Q: What does BEEF-vdW on rescaled rev-vdW-DF2 geometries give for subsurface hydrogen occupying an interstitial position in Rh(110) (H areal density 1.6 nm⁻², energetically preferred site in the top 2.15 Å of the solid) (remark: the same calculation in rev-vdW-DF2 missed its lab check on pure metals)?
A: The hydrogen absorption energy E_abs referenced to gas-phase 1/2 H2 (negative values are exothermic) is 0.42 eV and the energy with respect to surface-adsorbed H is 0.63 eV.

Q: What does BEEF-vdW on rescaled rev-vdW-DF2 geometries give for subsurface N interstitial at the Al-terminated RuAl(100) surface (most stable subsurface site at depths of 2.15 to 4.3 Å, 1.4 N per nm²) (remark: the same calculation in rev-vdW-DF2 missed its lab check on pure metals)?
A: The ΔE_abs for NH3(g) → N(abs) + 3/2 H2(g) (negative if exothermic) is 1.57 eV and the energy with respect to surface-adsorbed N is 1.26 eV.